InGaZnO4 in the amorphous state, Zn atom (bonded to 5 O; 2.52 Å from the defect) at interstitial H (charge +1; as a hydroxyl; nearest metals Ga at 2.4 Å, Zn at 2.4 Å, Zn at 2.5 Å, Zn at 2.8 Å and Ga at 2.9 Å) / LAK on r²SCAN geometries (remark: such values missed their lab check; a learned potential made the glass) / quadrupole coupling C_Q of ⁶⁷Zn -22.2 MHz